Calculated properties

Q: What does r2SCAN with HSE06's shift give for a-As26Ge13Se35S26 (remark: a learned potential made the glass)?
A: The index of refraction at 1550 nm is 2.511.

Q: What does r2SCAN with HSE06's shift give for a-Sb34Ge25Te41 (remark: a learned potential made the glass)?
A: The index of refraction at 1550 nm is 5.320.

Task: estimate the r2SCAN with HSE06's shift result for a-Sb40Ge28Te17S15 (remark: a learned potential made the glass).
Answer: index of refraction at 1550 nm 4.928

Q: What does r2SCAN with HSE06's shift give for a-Ge31Sb22Se47 (remark: a learned potential made the glass)?
A: The index of refraction at 1550 nm is 4.023.

Q: What does r2SCAN with HSE06's shift give for amorphous Ge40In11Te49 (remark: a learned potential made the glass)?
A: The index of refraction at 1550 nm is 4.679.

Q: What does r2SCAN with HSE06's shift give for amorphous Ge32As14Te30Se24 (remark: a learned potential made the glass)?
A: The index of refraction at 1550 nm is 3.665.

Task: estimate the r2SCAN with HSE06's shift result for a-Ge8Te55Se37 (remark: a learned potential made the glass).
Answer: index of refraction at 1550 nm 4.071

Task: estimate the r2SCAN with HSE06's shift result for a-Sb5Te64S31 (remark: a learned potential made the glass).
Answer: index of refraction at 1550 nm 4.379

Q: What does r2SCAN with HSE06's shift give for a-Ge46As16Se38 (remark: a learned potential made the glass)?
A: The index of refraction at 1550 nm is 3.897.

Task: estimate the r2SCAN with HSE06's shift result for a-Ge20Te68Se12 (remark: a learned potential made the glass).
Answer: index of refraction at 1550 nm 4.033

Q: What does r2SCAN with HSE06's shift give for a-Sb35Te54S11 (remark: a learned potential made the glass)?
A: The index of refraction at 1550 nm is 4.841.

Task: estimate the r2SCAN with HSE06's shift result for amorphous Ge29Sb19Te52 (remark: a learned potential made the glass).
Answer: index of refraction at 1550 nm 4.883

Task: estimate the r2SCAN with HSE06's shift result for a-Ge30Ag19Te51 (remark: a learned potential made the glass).
Answer: index of refraction at 1550 nm 4.671

Q: What does r2SCAN with HSE06's shift give for a-Ge32As11Se33Te24 (remark: a learned potential made the glass)?
A: The index of refraction at 1550 nm is 3.530.

Task: estimate the r2SCAN with HSE06's shift result for a-Ge36Si27Se37 (remark: a learned potential made the glass).
Answer: index of refraction at 1550 nm 3.440

Task: estimate the r2SCAN with HSE06's shift result for a-Ge37In20S30Te13 (remark: a learned potential made the glass).
Answer: index of refraction at 1550 nm 3.994

Q: What does r2SCAN with HSE06's shift give for a-Ge29As8S35Se28 (remark: a learned potential made the glass)?
A: The index of refraction at 1550 nm is 2.393.

Q: What does r2SCAN with HSE06's shift give for a-As30Ge24Te26S20 (remark: a learned potential made the glass)?
A: The index of refraction at 1550 nm is 3.608.

Task: estimate the r2SCAN with HSE06's shift result for a-Ga15Si13Te72 (remark: a learned potential made the glass).
Answer: index of refraction at 1550 nm 3.646

Q: What does r2SCAN with HSE06's shift give for a-Sb41Se59 (remark: a learned potential made the glass)?
A: The index of refraction at 1550 nm is 3.351.

Q: What does r2SCAN with HSE06's shift give for a-Ge14As7S56Se23 (remark: a learned potential made the glass)?
A: The index of refraction at 1550 nm is 2.200.

Task: estimate the r2SCAN with HSE06's shift result for a-As32Sb18Te32Se18 (remark: a learned potential made the glass).
Answer: index of refraction at 1550 nm 4.212

Q: What does r2SCAN with HSE06's shift give for a-Ag25Ga21Se54 (remark: a learned potential made the glass)?
A: The index of refraction at 1550 nm is 2.895.

Q: What does r2SCAN with HSE06's shift give for amorphous Ge25Sb20Si7Te48 (remark: a learned potential made the glass)?
A: The index of refraction at 1550 nm is 4.568.